Calculated properties

At the level of a mean-field microkinetic model on RPBE//rev-vdW-DF2 (worse than guessing on published processes), thermal ALD of MoSi2 on Mo/Si-terminated tetragonal MoSi2(110) from Mo((CH3)3CN)2(N(CH3)2)2, then SiH4 (doses: 10 Pa for 2 s then 100 Pa for 10 s, with 5 s purges) (remark: this model missed its lab check; growth from the precursor alone may be false; the model has no sink for the precursor's carbon, so any that stays limits growth; saturation is unsure, as dense layers rebuild the surface; no growth of MoSi2; that may be false, as this functional puts deposition too far uphill) shows a net per-cycle Mo growth at 400 °C of 0.00 atoms/nm² and a net per-cycle Si growth at 400 °C of 0.00 atoms/nm².